{"formula": "(110)-oriented silicon passivated with one hydrogen atom on each topmost atom", "case": "ordered monolayer of the alkyne C12H5F17 (Si-H* + R-C≡CH → Si-CH=CHR*, R = 1H,1H,2H,2H-perfluorodecyl), molecular coverage 3.19 nm⁻², 2 per periodic cell", "xc": "rev-vdW-DF2", "remark": "this kind of calculation missed its lab check", "monolayer height, measured from the uncoated surface's highest atom to the molecules' highest atom with H omitted [Å]": 14.5}